Formula; System; Functional; Remark; Result
bare Co(0001); "surface Co atom (bonded to 9 Co, and to In of the adsorbate; level with the adsorbate-free surface's top heavy atom; one of 2 alike) beside the adsorbed product of the step InMe3 → InMe2* + Me*, coverage 1.19 per nm²"; r2SCAN ΔSCF on r2SCAN+rVV10 geometries; "its lab check passed, but had no case like this; the product may have lower forms; about the mean of a spin-split line"; "ΔEB(Co 2p3/2) relative to the substrate line -0.05 eV; initial-state part of BE(Co 2p3/2) − BE(substrate Co 2p3/2) -0.12 eV; final-state contribution to the Co 2p3/2 core-level shift relative to the substrate peak 0.07 eV"
clean NiSi(010) (Pnma setting, b the shortest axis); Co atom (bonded to H and 6 C, and to 2 Si of the surface) of intact adsorbed CoCp2, adsorbate coverage of 0.89 per nm²; RPBE ΔSCF on r2SCAN+rVV10 geometries; "not checked against measurements; the thin slab distorts; the surface is metastable, as it has a lower form; partly dissociated, with a bond stretched by over 18%; a bond of the surface opens; less sure for a transition metal in a compound"; core-level Co 2p3/2 binding-energy shift (relative to Co bonded to 7 C in gaseous CoCp(CO)2, after adding the adsorbate-free surface's work function) -3.12 eV